Simulation summary

Calculations on a surface Hf atom (bonded to 3 O and 4 F, and to F of the adsorbate; 2.1 Å below the adsorbate-free surface's top heavy atom) beside intact adsorbed XeF2 on fluorinated (-111) facet of m-HfO2 (θ_F = 18.3 nm⁻²) (adsorbed at a surface density of 0.76 × 10¹⁴ per cm²) with r2SCAN+rVV10 (remark: the surface is metastable, as it has a lower form; a bond of the surface opens) yield a shortest Hf–O bond length of 1.96 angstrom, a d_max(Hf–O) of 2.28 angstrom, a shortest Hf–F bond length of 2.04 angstrom, a d_max(Hf–F) of 2.39 angstrom and a surface–adsorbate Hf–F bond length of 2.20 angstrom.
With DFT-r2SCAN, we obtain for Cu substituted for Si in the [1-10]-tilt Σ9 (221) symmetric grain boundary of fluorite CoSi2 (1.27 nm² per solute atom) (remark: not checked against measurements) a change in ideal work of separation per segregant atom, Rice-Wang thermodynamic model, segregant remaining at its as-fractured site (negative if embrittling) of 0.18 eV, a change in work of separation per unit area (solute left in its as-cleaved position) of 0.02 J m⁻² and a solute segregation energy to the free surface of CoSi2, substitutional bulk reference, no migration to another surface site after cleavage (negative favours segregation) of -0.43 eV.
Calculations on a C-on-Si antisite defect next to B incorporated on the Si sublattice in 4H-silicon carbide (#186) (charge-state-specific ground-state geometry) with DFT-r2SCAN (remark: not checked against measurements) yield a V_rel (q = 0) of -13.2 Å³, a slope of the defect formation energy versus biaxial strain in the (001) plane (tensile positive) for charge state 0 of 311 meV/%, a dE_f/dε for uniaxial stress ∥ [100] (ε > 0 in tension, q = 0, min. over orientations) of 75 meV/% and a strain sensitivity of the defect formation energy under [100] uniaxial tensile stress, signed maximum over orientations (q = 0) of 177 meV/%.
Calculations on a surface O atom (bonded to H and 2 La; accepting an H bond from O; 0.2 Å above the adsorbate-free surface's top heavy atom) beside intact adsorbed MeOH on hydroxyl-terminated hexagonal La2O3(0001) with a surface OH density of 10.0 nm⁻² (adsorbed at a surface density of 0.83 × 10¹⁴ per cm²) with r2SCAN ΔSCF on r2SCAN+rVV10 geometries (remark: its lab check passed, but had no case like this; one of several forms of this termination; the surface is metastable, as it has a lower form; the substrate's O line converged slowly; a bond of the surface opens) yield an O 1s initial-state shift vs. the substrate line of 1.27 eV.
With r2SCAN + harmonic transition-state theory, we obtain for V_O near the orthorhombic Hf0.5Zr0.5O2(100)/amorphous Al2O3 interface (0.0 Å into the amorphous Al2O3 from interface 1, total charge +2, reaction: H in the O vacancy + H on a nearby anion → the vacancy + H2) (remark: one path at one site in one model; only H's modes are counted; no tunnelling; not checked against measurements) a KIE (kH/kD) of the forward reaction at 125 °C of 3.2 and a KIE (kH/kD) of the forward reaction at 400 °C of 2.2.
With RPBE, we obtain for S substituting for Cu at the coincidence interface of Al-terminated θ-CuAl2(001) with TiN(001) (one solute atom per 0.72 nm², matched at 1:4 surface cells, rotated by 0°, TiN strained by 0.3% and 0.3%) (remark: the same calculation in r2SCAN missed its lab check; an idealized interface, with no sites tried inside the TiN) a change in Griffith work of interfacial separation per solute atom (Rice-Wang, negative if embrittling), solute on the TiN fracture surface of -0.23 eV.
With r2SCAN+rVV10 on rev-vdW-DF2 geometries, we obtain for an ordered monolayer of the sulfonic acid C18H38O3S (R-SO3H → RSO3* + ½ H2, R = octadecyl) on (111) face of bare aluminum (molecular coverage 4.15 nm⁻², 2 per periodic cell) (remark: not checked against measurements; a thicker slab binds a little more weakly) a monolayer formation energy per molecule from the uncoated substrate and the vapor (negative values favorable) of -3.55 eV.
With DFT-r2SCAN, we obtain for an O atom (bonded to 1 In and 2 Ga; 3.44 Å from the defect) at an O vacancy (charge 0; the missing O was bonded to 3 In and 1 Ga; nearest metals Ga at 1.8 Å, In at 2.0 Å, In at 2.0 Å, In at 2.8 Å and In at 3.6 Å) in amorphous In-Ga oxide (In:Ga = 1:2) (remark: not checked against measurements; a learned potential made the glass; with the core hole its sign may differ) an O 1s binding energy shift in the initial-state approximation, relative to the O mean in the pristine film of -0.13 eV and an initial-state contribution to the O 1s binding energy shift, referenced to the same atom with no defect present of 0.03 eV.
With r2SCAN molecular dynamics, we obtain for one impact of a neutral 50 eV Ar atom on Si(100)-(2×1):H with one H per dimer Si atom (tilted 75° from normal incidence, impact parameter 1.61 Å relative to H 1.4 Å above the top and 0.75 Å relative to H 1.4 Å above the top, 0 K, depth referenced to the highest host atom (negative above)) (remark: one trajectory, not a mean) a ΔE_pot at 25.9 fs of -0.01 eV, a ΔE_pot at 30.1 fs of 0.07 eV, a ΔE_pot at 64.7 fs of 5.88 eV, a ΔE_pot at 91.2 fs of 8.68 eV, a ΔE_pot at 96.9 fs of 8.97 eV and a ΔE_pot at 137.1 fs of 10.31 eV.
Calculations on the removal of one surface atom as GeCl(g) on mixed H/Cl-terminated Ge(110), made from the one-H-per-top-Ge-atom surface by replacing 0.7 H per nm² with Cl (1.36 nm² surface cell) with HSE06//r2SCAN+rVV10 (remark: not checked against measurements; an upper bound) yield a minimum removal energy over the sites sampled, any ligands coming from the surface of 4.36 eV.
With CCSD(T)//ωB97X-D3(BJ), we obtain for the gas-phase dissociation AlMe2(acac) → AlMe(acac) + CH3 (acac: acetylacetonato) (remark: not checked against measurements) a BDE at 0 K of 3.75 eV.
Calculations on an adlayer of cod on Al/Cu-terminated η2-CuAl(001) (axes b < c < a) (1.23 nm² cell, cod: 1,5-cyclooctadiene) with r2SCAN+rVV10//rev-vdW-DF2 (remark: not checked against measurements) yield an E_ads per adsorbate at 0.8 nm⁻² (average, negative = bound) of -1.36 eV, an E_ads per adsorbate at 1.6 nm⁻² (average, negative = bound) of -1.35 eV and an E_ads per adsorbate at 2.4 nm⁻² (average, negative = bound) of -1.27 eV.
Calculations on one impact of a neutral 50 eV Ar atom on clean TiN(100) surface (incident at 75° from the normal, on a line that passes 1.24 Å from N at the top and 1.97 Å from Ti 0.2 Å below the top, slab at 0 K, depths below the host's highest atom, negative above it) with r2SCAN molecular dynamics (remark: one trajectory, not a mean) yield a depth coordinate of the projectile at time 153.2 fs of -4.28 angstrom.
Calculations on an added Pt atom in VN (P-6m2) (having taken the site of one V, which it pushed off) with DFT-r2SCAN yield a Bader charge on Pt of 0.08 e, a Pt site moment, m(Pt) of 0 μ_B, a defect relaxation volume of 24.7 Å³, a minimum Pt-N distance of 1.98 angstrom and a minimum Pt-V distance of 2.19 angstrom.
With r2SCAN on HSE06 geometries, we obtain for Y incorporated on the Zr sublattice next to C incorporated on the O sublattice in HZO (HfZrO4) (#7) (polar orthorhombic phase, Hf and Zr in alternate (001) planes, charge +2, spin 1/2, on the O site with 2 Hf and 2 Zr at a mean 2.19 Å, about C1 symmetry, nucleus: Hf with 6 O at 2.02 to 2.30 Å and 1 C at 2.26 Å, 2.26 Å from the atom with the most spin) (remark: the isotropic part lacks core polarization) an isotropic component of the ¹⁷⁷Hf hyperfine tensor of 40.1 MHz and an axial part (A∥ − A_iso)/2 of the ¹⁷⁷Hf hyperfine tensor of 10.4 MHz.
Calculations on the band of the O-H stretch of weakly hydrogen-bonded OH bonded to two Al (one mode per cell) at the reacting site after the step O-H* + SiPh(OMe)3 → O-SiPh(OMe)2* + MeOH on hydroxylated α-Al2O3(0001), with 15.3 bridging OH per nm² (1.4 nm² cell) with DFT-PBEsol (remark: not checked against measurements; the product may have lower forms) yield an IR intensity per cell with the field normal to the surface of 110 km/mol.
With r2SCAN-D4//ωB97X-D3(BJ), we obtain for the product complex of the gas-phase ligand exchange MoOF4 + Al(N(CH3)2)3 → MoO(N(CH3)2)F3 + Al(N(CH3)2)2F (total electron spin 0) (remark: not checked against measurements) a H − H(separated reactants) at 298 K of -215.8 kJ mol⁻¹.
With r2SCAN+rVV10, we obtain for polar orthorhombic (Pca21) ZrO2 with Gd on 12.5% of the cation sites and compensating vacancies on 3.12% of the O sites ((001) film, biaxial strain ε = +2%, one quasi-random cation arrangement in a Zr28Gd4O62 cell) (remark: a more distorted form of the stress-free polar phase is lower) a density of 6.037 g/cm3 and an effective polar phonon wavenumber of 270 cm-1.
Calculations on a Zn atom (bonded to 5 O; to 4 O without the defect; 3.01 Å from the defect) at an O vacancy (charge +2; the missing O was bonded to 2 In and 2 Zn; nearest metals Zn at 1.9 Å, In at 1.9 Å, Zn at 2.0 Å, In at 2.5 Å and Zn at 3.0 Å) in amorphous InZnO_x (In/Zn = 1/2) with DFT-r2SCAN (remark: not checked against measurements; a learned potential made the glass; without the cell's charged background, about 0.2 eV higher per unit of positive charge; with the core hole its sign may differ) yield a Zn 1s binding energy shift in the initial-state approximation, relative to the Zn mean in the pristine film of -0.15 eV and an initial-state contribution to the Zn 1s binding energy shift, referenced to the same atom with no defect present of -0.31 eV.
With RPBE on rescaled rev-vdW-DF2 geometries, we obtain for fluorine interstitial in the subsurface region of θ-CuAl2(001) (Al-terminated) (1.4 F/nm², most stable site at a depth of 2.15–5 Å) (remark: the same calculation in rev-vdW-DF2 missed its lab check on pure metals; reference state: not fully relaxed) an energy with respect to surface-adsorbed F of 1.57 eV.
With DFT-r2SCAN, we obtain for a Zn atom (bonded to 4 O; 3.88 Å from the defect) at an O vacancy holding one H (charge +1; as H on metal; the missing O was bonded to 4 Zn; nearest metals Zn at 1.8 Å, Zn at 2.1 Å, Zn at 2.7 Å, Zn at 2.8 Å and Ga at 3.5 Å) in amorphous In-Ga-Zn-O (In:Ga:Zn = 1:3:6) (remark: not checked against measurements; a learned potential made the glass; without the cell's charged background, about 0.2 eV higher per unit of positive charge; with the core hole its sign may differ) a Zn 1s binding energy shift in the initial-state approximation, relative to the Zn mean in the pristine film of -0.04 eV and an initial-state contribution to the Zn 1s binding energy shift, referenced to the same atom with no defect present of 0.01 eV.
Calculations on the band of the bend of CH bonded to two C and Pt (mixed with the bend of CH bonded to two C, Ir and Pt; the 2nd highest in wavenumber of 6 such; one mode per cell) at the reacting site after the step Pt(MeCp)Me3 → C9H15Pt* + H* (Pt(MeCp)Me3 dissociates at a C-H bond of the ring's methyl) on O/Ir(111) at θ = 1/4 ML, fcc hollow sites, (2×2) (cell area 1.0 nm²) with DFT-PBEsol (remark: such values missed their lab check in r2SCAN+rVV10; the product may have lower forms) yield an ω_harm of 1200 cm-1.
With RPBE on r2SCAN geometries, we obtain for Sb incorporated on the Zr sublattice in zirconium diboride (ZrB2) (#191) (rich limits from the elemental reference phases or the onset of spontaneous vacancy formation, neglecting secondary compound phases) (remark: not checked against measurements; may not be converged with the cell's size) a solution energy of Sb under Zr-rich conditions, relative to bulk Sb of 7.25 eV and a solution energy of Sb under B-rich conditions, relative to bulk Sb of 4.26 eV.
With RPBE on rescaled r2SCAN geometries, we obtain for an additional O atom in a-ZrB2 (single-cell result, rate-determining transition state of the easiest path percolating through the periodic cell, local environment B 1.42, Zr 2.08, Zr 2.09, Zr 2.65 Å, without zero-point energy) (remark: not checked against measurements; a cell of the glass isn't fully settled; the settled glass's own saddles weren't calculated, which makes the barrier unsure; for H in metallic glasses such barriers are mostly above the measured ones; a learned potential made the glass) a permeation activation energy EP per atom relative to O2 gas in its triplet state of -0.56 eV and an activation energy for diffusion of 2.71 eV.
Calculations on Br on Sb's site in Al8SbAs7 (F-43m) (an ordered alloy, with the pure elements as reservoirs) with r2SCAN with HSE06 band edges (remark: not checked against measurements) yield a defect formation energy E^f for a mid-gap Fermi level of 0.24 eV and a defect charge state q (EF at midgap) of 2 e.
With ωB97X-D3(BJ), we obtain for the gas-phase reaction WCl5 + Si(OSiH3)3 → WCl4 + SiCl(OSiH3)3 (second reactant: a molecular model of an E′ centre, which is a threefold Si with an unpaired electron; surface modeled: silica) a molar reaction entropy ΔrS at T = 298 K and p = 1 bar of -8.5 J/(mol K) and a zero-point energy difference (products minus reactants) of 3.0 kJ mol⁻¹.
With r2SCAN+rVV10//rev-vdW-DF2, we obtain for SiF3* → SiF2* + F* on Si/Ti-terminated Ti5Si3(0001) (remark: the same calculation in rev-vdW-DF2 missed its lab check; run without spin, with rev-vdW-DF2's change with spin added; the program warned about an electronic state) an activation energy from the adsorbed reactant of 1.27 eV.
Calculations on a Cl atom (in Cl3H3N2W; bonded to W; one of 3 alike) of the adsorbed product of the step N-WCl4* + N2H4 → N-WCl3(NHNH2)* + HCl (earlier: WCl5 binds at N-H and loses Cl as HCl) on β-Si3N4 (0001) facet functionalized with NH2 at 6.0/nm² and NH at 6.0/nm² (adsorbed at a surface density of 0.67 × 10¹⁴ per cm²) with PBEsol ΔSCF on r2SCAN+rVV10 geometries (remark: not checked against measurements; the product may have lower forms) yield a Cl 2p3/2 XPS chemical shift referenced to the Cl atom bonded to H in the free HCl molecule of -5.17 eV.
Calculations on Ti incorporated on the Si sublattice in niobium disilicide (NbSi2) (#180) (rich limits from the elemental reference phases or the onset of spontaneous vacancy formation, neglecting secondary compound phases) with PBEsol on r2SCAN geometries (remark: not checked against measurements) yield a solution energy of Ti under Nb-rich conditions, relative to bulk Ti of 0.22 eV and a solution energy of Ti under Si-rich conditions, relative to bulk Ti of 1.20 eV.
With HSE06 ΔSCF on r2SCAN+rVV10 geometries, we obtain for an O atom (in C6H14O2Ti; bonded to C and Ti; one of 2 alike) of the adsorbed product of the step O-H* + O-Ti(OiPr)3* → (O)2Ti(OiPr)2* + iPrOH (earlier: Ti(OiPr)4 binds at O-H and loses OiPr as iPrOH) on InGaZnO4 (amorphous, 6.9 surface OH per nm²) (adsorbed at a surface density of 0.86 × 10¹⁴ per cm²) (remark: its lab check passed, but had no case like this; one small patch, and a learned potential made the glass; the surface is metastable, as it has a lower form; the product may have lower forms) an O 1s BE (vs. E_vac of the adsorbate-free surface, one-point calibration to experiment) of 535.85 eV and an EB(O 1s) − EB(substrate O 1s) of 1.31 eV.
With r2SCAN+rVV10, we obtain for wz-ZnS with a cation-site Cd concentration of 4.17% (zero stress, one Zn46Cd2S48 special quasirandom structure (SQS)) an effective CN of Zn of 4.0, an average bond length lav of Zn of 2.328 angstrom, an effective CN of Cd of 4.0, an average bond length lav of Cd of 2.495 angstrom, an effective CN of S of 4.0 and an average bond length lav of S of 2.332 angstrom.
With CCSD(T)//ωB97X-D3(BJ), we obtain for the gas-phase dissociative ionization e⁻ + InCl3(OMe2) → InCl2(OMe2)⁺ + Cl + 2 e⁻ (remark: not checked against measurements) a thermochemical threshold at 0 K of 10.90 eV.